Calculated properties

[PET-OMat-S (machine-learned potential)] MnNbSb₂ in P3̄m1: elastic stiffness constant C44 = 103.9 GPa, polycrystalline Poisson's ratio ν (Hill average) = 0.257, polycrystalline longitudinal elastic wave velocity vl = 4.464 km/s, polycrystalline shear wave velocity = 2.552 km/s, θD from elastic constants = 306.2 K
[DFT (PBEsol)] ordered In₀.₅Ga₀.₅As in P3m1: lowest q = 0 optical phonon frequency ν_opt (minus sign if imaginary) = 42.81 cm⁻¹